Simulation summary

crystal	space group	functional	average volume per atom [Å³/atom]
TiVO₄	No. 65	PBE	10.4